DFT results

Compound & Theory & Remark & Result \\
\hline
amorphous Si4O5N2 & r2SCAN+rVV10 & a learned potential made the glass; the cells have voids; this method failed its lab check; its conductivities tend to be low & Allen-Feldman thermal conductivity at 100 K 0.426 W m-1 K-1; Allen-Feldman thermal conductivity at 150 K 0.630 W m-1 K-1; Allen-Feldman thermal conductivity at 200 K 0.779 W m-1 K-1; Allen-Feldman thermal conductivity at 250 K 0.889 W m-1 K-1; Allen-Feldman thermal conductivity at 400 K 1.09 W m-1 K-1; Allen-Feldman thermal conductivity at 500 K 1.16 W m-1 K-1 \\
amorphous In5Se95 (at.%) & r2SCAN+rVV10 & a learned potential made the glass; this method failed its lab check; its conductivities tend to be low & Allen-Feldman thermal conductivity at 100 K 0.122 W m-1 K-1; Allen-Feldman thermal conductivity at 150 K 0.128 W m-1 K-1; Allen-Feldman thermal conductivity at 200 K 0.130 W m-1 K-1; Allen-Feldman thermal conductivity at 250 K 0.131 W m-1 K-1; Allen-Feldman thermal conductivity at 400 K 0.132 W m-1 K-1; Allen-Feldman thermal conductivity at 500 K 0.133 W m-1 K-1 \\
amorphous Si8Te14Se78 (at.%) & r2SCAN+rVV10 & a learned potential made the glass; this method failed its lab check; its conductivities tend to be low & Allen-Feldman thermal conductivity at 100 K 0.121 W m-1 K-1; Allen-Feldman thermal conductivity at 150 K 0.126 W m-1 K-1; Allen-Feldman thermal conductivity at 200 K 0.128 W m-1 K-1; Allen-Feldman thermal conductivity at 250 K 0.129 W m-1 K-1; Allen-Feldman thermal conductivity at 400 K 0.130 W m-1 K-1; Allen-Feldman thermal conductivity at 500 K 0.130 W m-1 K-1 \\
amorphous (HfO2)0.907(Al2O3)0.093 & r2SCAN+rVV10 & a learned potential made the glass; this method failed its lab check; its conductivities tend to be low & Allen-Feldman thermal conductivity at 600 K 1.04 W m-1 K-1 \\